* single fluorine atom on a pristine suspended graphene membrane, translocation transition state: r2SCAN+rVV10 (remark: bonds of the sheet break open) frozen-sheet ν̃_harm of the highest guest mode 982 cm^-1, 2nd highest harmonic wavenumber of the guest with the sheet frozen 272 cm^-1, harmonic wavenumber of the guest with the sheet held still, 3rd highest mode, negative if imaginary -307 cm^-1